Calculated properties

1. thallium iodide TlI (space group Cmcm), 2D slab, 1L nanosheet: HSE06@PBE ionization potential 5.69 eV [experiment: TlI (Cmcm): ionisation energy 5.6 eV (photoelectric emission)]
2. Hf2ZrCN2 (space group P3m1): LDA density of states within about 0.4 eV of the Fermi level 0.282 states/eV per atom
3. sodium iodide NaI (space group Fm-3m), (110)-oriented surface, 6.8 Å thick: PBE (remark: doubtful: it includes the strain energy of another functional's geometry) surface energy 0.21 J/m2
4. intermetallic Pt2Pd (space group P-3m1): PBE lattice constant a 2.791 Å, lattice constant c 6.878 Å
5. YInGa4Al2N8 (space group Cm): PBE volume 12.7 Å³/atom
6. (110)-oriented SnSiC2 surface (space group I-42d), 10.1 Å thick: HSE06@PBE calculated smallest direct gap 1.361 eV
7. cadmium zinc selenide CdZnSe2 (space group P3m1), (11-20)-oriented surface, 8.3 Å thick: PBE electron affinity 3.99 eV
8. (11-20)-oriented rhombohedral GeTe surface, 12.5 Å thick: PBEsol surface energy 0.34 J/m2
9. MgBeO2 (space group P3m1), (11-20) surface, 7.5 Å film: PBEsol ionization potential 5.33 eV
10. tin oxide SnO2, point defect P_O in a sheet, 4.17% P-doped: r2SCAN calculated widest gap near the Fermi level 1.652 eV, calculated gap between filled and empty levels 0.892 eV
11. MoSTe (space group R3m), 2D slab, 2L: HSE06 (remark: doubtful) electron affinity 6.00 eV
12. HfTiO4, (100) film, about 8 Å thick: HSE06 calculated smallest direct gap 4.956 eV